HSE06 gives Mn on Ge's site in diamond-cubic Ge (Fd-3m) (at the measured lattice, charge -1, spin 2, about Cs symmetry, nucleus: Ge with 3 Ge at 2.42 to 2.46 Å and 1 Mn at 2.46 Å, 2.46 Å from the atom with the most spin, mean of 2 alike) (remark: the isotropic part lacks core polarization) a ⁷³Ge Fermi contact hyperfine interaction of 6.86 MHz and a ⁷³Ge anisotropic hf coupling A_aniso (A∥ = A_iso + 2A_aniso) of 0.84 MHz.
PBEsol on HSE06 geometries predicts that a tungsten dopant on a silicon site in zincblende Si0.5Ge0.5 (F-43m) (an ordered alloy, charge 0, spin 1, about Td symmetry, nucleus: Ge with 3 Si at 2.40 Å and 1 W at 2.49 Å, 2.49 Å from the atom with the most spin, mean of 4 alike) (remark: the isotropic part lacks core polarization) has a ⁷³Ge Fermi contact hyperfine interaction of 11.5 MHz and a ⁷³Ge anisotropic hf coupling A_aniso (A∥ = A_iso + 2A_aniso) of 0.47 MHz.